DFT results

Q: What does r²SCAN give for Bi2O2Se (bismuth oxyselenide) (space group I4/mmm)?
A: The magnetic moment is 0.00 μB/atom.

Task: estimate the r2SCAN+D4 result for GeS2Br6F6 (space group P-1).
Answer: magnetic moment 0.00 μB/atom